Simulation summary

Task: estimate the AM05 result for Mg₂CdZn₃O₆ (P31m).
Answer: volume 12.6 Å³/atom

Q: What does DFT-PBE give for SnSi₂ (C2/m)?
A: The volume is 25.0 Å³/atom.

Task: estimate the PET-OMat-S (machine-learned potential) result for MgCuO3 (R-3).
Answer: volume 10.1 Å³/atom

Q: What does SevenNet-0+D3(BJ) (machine-learned potential) give for WMoSe₄ (Pm)?
A: The volume is 20.1 Å³/atom.